DFT results

| compound | symmetry | case | functional | remark | result |
|---|---|---|---|---|---|
| CoAl7Ru8O32 | P-1 | - | r²SCAN | - | density 5.55 g/cm³; formation energy with respect to competing phases 12 meV atom⁻¹; cohesive energy 5.44 eV per atom |
| ScReAl | Imma | - | r²SCAN | - | K0 158 GPa |
| HgAl2S2 | R-3m | - | vdW-DF3-opt2 | - | net magnetization 0.0 μB per atom |
| MgMn2SnO6 | R3, #146 | - | r2SCAN+U+rVV10 | - | net magnetization 0.8 μB per atom |
| Pb3As2Te2S4 | R-3m, #166 | - | HSE06 | - | theoretical bandgap energy 0.6 eV |
| Sc3InO2 | Pmmn, #59 | - | r2SCAN+rVV10 | - | K0 83 GPa |
| SrO2 | I4/mmm, #139 | - | HSE06 | - | theoretical smallest valence-to-conduction band separation at the same k-point 4.67 eV |
| KTh2V3O12 | C2/c, #15 | - | r2SCAN+U | - | V/N 15 Å³ per atom |
| FeCr2Te4 | C2/m, #12 | - | r²SCAN | - | shear modulus G 28 GPa; Young's modulus 71 GPa |
| Ca23GaSn4O32 | Cm, #8 | (110) surface plane | r²SCAN | may be polar | surface energy per unit area 0.8 J m-2 |
| Cu3RuO6 | R-3, #148 | - | r²SCAN | - | ΔHf -0.8 eV per atom |
| CaY2O4 | Fd-3m, #227 | - | r2SCAN+rVV10 | - | density 4.27 g/cm³; formation energy with respect to competing phases 66 meV atom⁻¹; cohesive energy 6.85 eV per atom |
| γ-Mg2GeO4 | - | (100) surface plane | r2SCAN+rVV10 | - | surface energy per unit area 1.9 J m-2 |
| Cs2K2TeO5 | P4_2/mnm, #136 | - | r2SCANh | - | net magnetization 0.0 μB per atom |
| Ca2Pd2Sb | Fdd2 | (111) surface | r²SCAN | - | surface energy per unit area 0.8 J m-2 |
| YRh2Si2 | I4/mmm, #139 | - | r²SCAN | - | density 7.17 g/cm³; formation energy with respect to competing phases -102 meV atom⁻¹; cohesive energy 6.05 eV per atom; total density of states (TDOS) at EF 0.44 per eV per atom |